Computed values

MACE-MPA-0 (machine-learned potential) gives SnSiGe2Se8 (C2) a bulk modulus B of 17 GPa.

EAM (force field) predicts that a (001)-oriented Ta6Mo surface (I4/mmm) (11.5 Å thick) has a surface energy of 2.3 J/m2.

vdW-DF-cx gives Bi substituting for Pt (site 2 of 2) in HfPt3S8 (C2/m) (1 in 9) (remark: doubtful) a net magnetic moment of the simulation cell (spin only) of 0.001 Bohr magnetons and a largest atomic spin magnetic moment of 0.000 Bohr magnetons.

WC gives a neutral Li interstitial in Li2TlMnBr6 (P-1) (30-atom cell) a theoretical widest gap in the density of states around EF of 0.964 eV and a theoretical energy of the lowest unoccupied state relative to the highest occupied state of 0.000 eV.

GGA-PBEsol predicts that a (001)-oriented Ce2Ni2Sn surface (Immm) (7.7 Å thick) has a theoretical band gap Eg of 0.0 eV.

MS0 gives Sn substituting for Al in Ga3AlP3Sb (Amm2) (1 in 4) (remark: doubtful: it includes the strain energy of another functional's geometry) an energy of substitution of 2.1 eV.

DD-r²SCANH predicts that a neutral Si vacancy in K2Mg2Si2O7 (P-31m) (39-atom cell) (remark: doubtful) has a theoretical widest gap in the density of states around EF of 3.485 eV.

Experimentally, GeSe2 (amorphous) has a density of 4.16 g/cm³ (293 K). HSE predicts that GeSe2 (P3_121) has a density of 4.639 g cm⁻³, a mean nearest-neighbour distance of 2.374 angstrom, a lattice constant a of 6.210 angstrom, a lattice parameter c of 7.413 angstrom and an avg. distance from Se to its 2 NNs of 2.379 angstrom.

HSE06+D3(BJ) gives the Ta_{Pt} defect (site 2 of 2) in VPt3Te8 (P-3m1) (1 out of 9) a net magnetic moment of the simulation cell (spin only) of 6.193 Bohr magnetons and a largest atomic spin magnetic moment of 2.072 Bohr magnetons.

r²SCAN+D3(BJ) gives a (001)-oriented LiTiSi2O6 clinopyroxene surface (C2/c) (7.4 Å thick) a net magnetic moment μ of 0.1 μB/atom.

r²SCAN gives TaSnPtS6 (P1) (remark: doubtful: the cell's symmetry or starting geometry may have kept it from a lower structure) a DOS within ~0.4 eV of EF of 0.322 states/eV per atom.

MACE-MPA-0 (machine-learned potential) gives Nb3SeS (Cmcm) (remark: doubtful: it includes the strain energy of another functional's geometry) a formation energy of -0.7 eV/atom.

PET-MAD-S 1.6 (machine-learned potential) gives the Si_{Au}^0 defect (8-fold site) in CaAu6Si2 (P4/mmm) (36-atom host supercell, chemical potentials taken from the elemental phases) a formation energy of 0.9 eV.

AM05 predicts that SrCaRu2Pb4O12 (P-1) has a net magnetic moment μ of 0.1 μB/atom.

PET-OMAD-S (machine-learned potential) gives PdCu2Au2 (C2/m) a Hill-averaged shear modulus GH of 38.30 GPa, a VRH Young's modulus of 106.8 GPa, a maximum zone-centre vibrational frequency of the computational cell of 190.1 cm-1, a mixing energy relative to PdCu4 and PdAu4 in the I4/m structure of -12.69 meV/atom, a Poisson's ratio (Hill) of 0.394 and a polycrystalline P-wave velocity of 3.873 km/s.

r²SCAN gives the Ni_{Co} defect in Sc2RuCo (P4/mmm) (1 out of 8) a DOS within ~0.4 eV of EF of 0.540 states/eV per atom.

HSE12s gives Zr2RuGe2 (P4/mbm) a DOS within ~0.4 eV of EF of 0.297 states/eV per atom.

LDA predicts that 6H-BaRuO3 (P6_3/mmc) has a DOS within ~0.4 eV of EF of 0.668 states/eV per atom.

r²SCAN+D3(BJ)-ATM gives the v_{Y}^0 defect in a sheet of YHSe2 (32 atoms/cell) a net magnetic moment of the simulation cell (spin only) of 1 Bohr magnetons and a largest atomic spin magnetic moment of 0.152 Bohr magnetons.

r²SCAN-L gives the Al_{Ga} defect in Y3GaO (Cmcm) (1 out of 6) (remark: doubtful: it includes the strain energy of another functional's geometry) an energy of substitution of 0.5 eV.

r²SCAN gives the Ge_{Si} defect (5-fold site) in La2AuCu4Si3 (C222) (1 out of 9) a DOS within ~0.4 eV of EF of 0.395 states/eV per atom.

HSE gives a (11-20)-oriented BaMnWO6 surface (P312) (5.1 Å thick) a largest atomic spin magnetic moment of 2.542 Bohr magnetons.

PBEsol+SOC predicts that the Cr_{Ta} defect in Ta2O5 (Cmmm) (1 out of 8) has a net magnetic moment of the simulation cell (spin only) of 1 Bohr magnetons, a largest atomic spin magnetic moment of 1.017 Bohr magnetons and a maximum absolute site-resolved orbital moment m_orb of 0.022 Bohr magnetons.

HSE predicts that Nb substituting for Cd in Ag2CdSiS4 (Pmn21) (1 in 4) (remark: doubtful: it includes the strain energy of another functional's geometry) has an energy of substitution of 1.7 eV.

r²SCAN predicts that a neutral P vacancy (next to 3 Al and 1 Ga) in GaAlP2 (P3m1) (36-atom cell) has an average outward displacement of the defect's nearest neighbors of -0.155 angstrom and a maximum host-atom displacement of 0.165 angstrom.

GGA-PBEsol gives ordered Ga0.5Al0.5Bi (R3m) a DOS within ~0.2 eV of EF of 0.056 states/eV per atom.

HISS predicts that Ca4YIn5 (P4/mmm) has a DOS within ~0.2 eV of EF of 0.360 states/eV per atom.

GGA-PBEsol gives a (010)-oriented Sc4AsTe4 surface (C2/m) (6.0 Å thick) a DOS within ~0.2 eV of EF of 0.475 states/eV per atom.

GGA-PBEsol gives the Zn_{Al} defect (site 1 of 2) in ordered In1.5Al0.5O3 (R-3) (1 out of 4) a net magnetic moment of the simulation cell (spin only) of 1 Bohr magnetons and a largest atomic spin magnetic moment of 0.136 Bohr magnetons.

r²SCAN gives the Al_{Pt} defect in A15 V3Pt (12.5% Al substitution) a lattice constant a of 4.780 angstrom, an average distance from the dopant site to its 12 nearest neighbors of 2.639 angstrom and a ΔV_atom/V_atom of -0.184 %.

r²SCAN+D3(BJ)-ATM predicts that the Lu_{Zr} defect in cubic ZrN (1 out of 27) has an energy of substitution of -0.3 eV.

r²SCAN+D3(BJ)+SOC gives Te substituting for P in Ga3AlP2Sb2 (C2) (1 in 8) (remark: doubtful: it includes the strain energy of another functional's geometry) an energy of substitution of 1.3 eV.